Calculated properties

formula; space group; case; theory; remark; result
hafnium vanadium tin sulfide HfVSn2S8; #156; +0.5% biaxial strain in the (0001) plane; LDA; -; "DOS within ~0.4 eV of E_F 0.263 states/eV per atom; spin polarisation in the vicinity of the Fermi level 72.40 %; highest spin magnetic moment among all atomic sites 1.113 μ_B"
iridium aluminum oxide IrAlO4; #109; +2% uniaxial strain along [110]; optB88-vdW; -; DOS within ~0.4 eV of E_F 0.332 states/eV per atom
CeNiAlGa3 intermetallic; #63; -; PBEsol; -; DOS within ~0.4 eV of E_F 1.494 states/eV per atom
TaV2Rh3Ni6 intermetallic; #12; +4.5% biaxial strain in the (100) plane; PBEsol; -; "DOS within ~0.4 eV of E_F 1.028 states/eV per atom; energy relative to the unstrained structure 66.42 meV per atom; average in-plane stress (tensile positive) 17.95 GPa"
GdFeO3-type lanthanum titanium trioxide; -; -; PBEsol; -; DOS within ~0.4 eV of E_F 0.459 states/eV per atom
Cd4SeSn3Te6; #12; on the lattice of Sn3Ge4SeTe6; vdW-DF-cx; -; DOS within ~0.4 eV of E_F 0.194 states/eV per atom
V10Fe; C2/m; -; PBEsol; -; DOS within ~0.4 eV of E_F 1.290 states/eV per atom
Mg4La2AuAg; Amm2; +3.6% biaxial strain in the (010) plane; PBEsol; -; "DOS within ~0.4 eV of E_F 0.697 states/eV per atom; energy relative to the unstrained structure 9.118 meV per atom; average in-plane stress (tensile positive) 1.487 GPa"
CaZn7O12; Im-3; -; PBEsol; -; DOS within ~0.4 eV of E_F 0.838 states/eV per atom
Rh6CoCuGa8 intermetallic; #139; -; r²SCAN; -; "DOS within ~0.4 eV of E_F 0.352 states/eV per atom; spin polarisation in the vicinity of the Fermi level -3.59 %; highest spin magnetic moment among all atomic sites 1.123 μ_B"
MnCdAl2 intermetallic; #139; -; HSE06; -; "DOS within ~0.4 eV of E_F 0.246 states/eV per atom; highest spin magnetic moment among all atomic sites 3.849 μ_B"
C6Mo3Si2Ti; #156; -; PBEsol; doubtful: the average over energy may be far from the value at the Fermi level itself, and can even change the other way; DOS within ~0.4 eV of E_F 0.433 states/eV per atom
PPbTe2Y4; #74; -; PBEsol; -; "DOS within ~0.4 eV of E_F 0.295 states/eV per atom; shear modulus (VRH average) 40.01 GPa; E_Hill 100.5 GPa; ν (Hill average) 0.256; aggregate compressional wave velocity V_P 4.335 km s⁻¹; speed of sound (shear waves, polycrystal) 2.483 km s⁻¹"
copper vanadium telluride Cu2VTe3; #11; -; r²SCAN+D3(BJ); -; "DOS within ~0.4 eV of E_F 0.405 states/eV per atom; spin polarisation in the vicinity of the Fermi level 62.82 %; highest spin magnetic moment among all atomic sites 1.749 μ_B"
Al2CrGe; #139; at 10 GPa; PBEsol; -; "DOS within ~0.4 eV of E_F 0.593 states/eV per atom; highest spin magnetic moment among all atomic sites 1.675 μ_B; E_MAE (easy axis > 0) 0.012 meV per atom; K_u 0.144 MJ/m³; M_orb for the most magnetic atomic species -0.017 μ_B"
Ba3Ge3Pb2SnSr3; #5; -; r²SCAN+SOC; -; DOS within ~0.4 eV of E_F 0.367 states/eV per atom
zirconium tungsten germanide Zr4WGe3; #140; -; r²SCAN+SOC; -; DOS within ~0.4 eV of E_F 0.525 states/eV per atom
NbRh; Pmma; -; PBEsol; -; DOS within ~0.4 eV of E_F 0.886 states/eV per atom
lithium silver fluoride LiAg2F4; #227; -; PBEsol; -; DOS within ~0.4 eV of E_F 1.396 states/eV per atom
GeSe2 (germanium diselenide); #60; -; PBEsol; -; DOS within ~0.4 eV of E_F 0.166 states/eV per atom
La2Y3PdPt; P-1; +0.75% biaxial strain in the (001) plane; PBEsol; -; "DOS within ~0.4 eV of E_F 1.162 states/eV per atom; energy relative to the unstrained structure 0.831 meV per atom; average in-plane stress (tensile positive) 0.630 GPa"
PtSe3TeV; #12; -; r²SCAN+rVV10; -; "DOS within ~0.4 eV of E_F 0.469 states/eV per atom; spin polarisation in the vicinity of the Fermi level 40.65 %; highest spin magnetic moment among all atomic sites 1.658 μ_B"
TiTa3Co7Cu intermetallic; #156; -; mBEEF; -; "DOS within ~0.4 eV of E_F 0.961 states/eV per atom; spin polarisation in the vicinity of the Fermi level 4.43 %; highest spin magnetic moment among all atomic sites 1.463 μ_B"
MnFePtNi9 intermetallic; #99; -; WC; -; "DOS within ~0.4 eV of E_F 1.148 states/eV per atom; spin polarisation in the vicinity of the Fermi level -32.89 %; highest spin magnetic moment among all atomic sites 3.268 μ_B"